Computed values

Mn4AlSnGe (P4/nmm, no. 129) | DFT (r2SCAN) (remark: the magnetic order is undecided) | maximum on-site magnetic moment: 3.90 Bohr magnetons | μ_0M_s: 0.00 T | absolute value of the spin polarization at E_F: 0.00 % | energetic preference for ferromagnetism over the lowest-lying alternative ordering: -83.4 meV per magnetic atom
Pd6In5 (Immm, no. 71) | derived from the RPA on formation and cohesion (on r2SCAN's orbitals) | compound formation energy per indium atom in the random phase approximation: -1.11 eV
ScCo2Pt (I4/mmm, no. 139) | DFT (r2SCAN) | crystal density: 10.33 g/cm³ | E_hull (compound itself excluded from the hull): 271 meV atom⁻¹ | cohesive energy E_c: 5.18 eV/atom | electronic DOS g(E_F): 0.49 per eV per atom
PtSi2P4 (P-3m1, no. 164) | r2SCAN+rVV10 | crystal density: 4.34 g/cm³ | E_hull (compound itself excluded from the hull): 153 meV atom⁻¹ | cohesive energy E_c: 4.56 eV/atom
ScMgCF (P63mc, no. 186) | DFT (r2SCAN) | net magnetization: 0.0 Bohr magnetons per atom
TaNb2 (I4/mmm, no. 139), (105) slab | DFT (r2SCAN) | electron work function: 4.1 eV
YAl3Se6 (R-3m, no. 166) | r2SCAN+rVV10 | atomic volume: 24 Å3/atom
SrRu2O4 (I41/amd, no. 141) | DFT (r2SCAN) | net magnetization: 0.6 Bohr magnetons per atom
NiCuCd2Zn2 (C2/m) | r2SCAN+rVV10 | atomic volume: 15 Å3/atom
FeInO3 (R3m, no. 160) | r2SCAN+U | crystal density: 6.14 g/cm³
Mn3(AsO4)(OH)4 (Pnma, no. 62) | r2SCAN+U | theoretical bandgap energy: 1.6 eV
Ag2Th2N2TeSe (P4mm) | DFT (r2SCAN) | rigidity modulus: 41.1 GPa | Young's modulus: 105 GPa
SmMn2InSi2O10 (C2) | hybrid DFT (HSE06) | crystal density: 5.39 g/cm³ | E_hull (compound itself excluded from the hull): 59 meV atom⁻¹
Mg2Nb2MnIr3 (Pn-3m) | DFT (r2SCAN) | E_f: -0.4 eV/atom
LaFeC2 (Cc, no. 9) | DFT (r2SCAN) | bulk modulus: 137 GPa
RhInSb2 (P1, no. 1) | r2SCAN+rVV10 | crystal density: 7.86 g/cm³ | E_hull (compound itself excluded from the hull): 62 meV atom⁻¹ | cohesive energy E_c: 3.88 eV/atom | electronic DOS g(E_F): 0.17 per eV per atom